Computed values

GaAl₃P₃Sb in P3m1, no. 156 / rev-vdW-DF2 / softest optical mode frequency at q = 0 (negative if unstable): 48.98 cm^-1